Computed values

hcp Ni, +2.25% shear deformation between [0001] and [1-100] / SevenNet-l3i5 (machine-learned potential) / E_strained − E_unstrained: 1.131 meV atom⁻¹ / shear stress: 1.483 GPa
ZnCl2, 2D sheet, strained -0.75% along both in-plane axes / r2SCAN / E_strained − E_unstrained: 1.516 meV atom⁻¹ / avg. in-plane σ_2D (tension > 0): -0.520 N/m
PtCu5Al4 [P3m1], (0001) in-plane biaxial strain of -2.4% / SevenNet-l3i5 (machine-learned potential) / E_strained − E_unstrained: 12.81 meV atom⁻¹ / avg. in-plane stress (+ = tension): -6.676 GPa
MnPt2Co3 [C2/m], +0.75% [010] uniaxial strain / PET-OMat-S (machine-learned potential) / E_strained − E_unstrained: 0.441 meV atom⁻¹ / applied uniaxial stress (σ > 0 for tension): 1.457 GPa